[r²SCAN] Hf2 In1 Pt2 Sb1 [I-42d], (101) surface plane, HfSb termination above Pt, from the bulk band edges: CBM depth below vacuum = 3.29 eV
[r²SCAN] ordered Mg0.25Zn0.75O [Pmn2_1], (100) surface plane, MgZnO2 termination above Zn2O2, from the bulk band edges: CBM depth below vacuum = 3.81 eV
[r²SCAN] FeB2 [Pnma], (100) surface, ending in 2 B over Fe, from the bulk band edges: CBM depth below vacuum = 4.89 eV
[HSE06] chalcopyrite CuGaSe2 [I-42d], (101) surface plane, Se termination above Ga, Se and Ga, from the bulk band edges: CBM depth below vacuum = 4.29 eV [lab value: CuGaSe2 (I-42d): electron affinity = 4 eV]
[r2SCAN+U] B2 Co1 O6 Sn1 [R-3], (01-12) surface plane, a half layer of O termination above a half layer of B2O2, a half layer of O and CoSn, from the bulk band edges: CBM depth below vacuum = 4.17 eV
[r²SCAN] O6 W1 Y2 [P2/c], (001) surface plane, a half layer of Y termination above 2 O, from the bulk band edges: CBM depth below vacuum = 2.62 eV
[r²SCAN] BaNd2PtO5 [P4/mbm], (001) surface, ending in half a plane of O over BaPt, from the bulk band edges (remark: 4f levels left out): CBM depth below vacuum = 1.79 eV
[HSE06] Ag1 F8 La2 [C2/m], (110) surface plane, F termination above Ag, from the bulk band edges: CBM depth below vacuum = 5.18 eV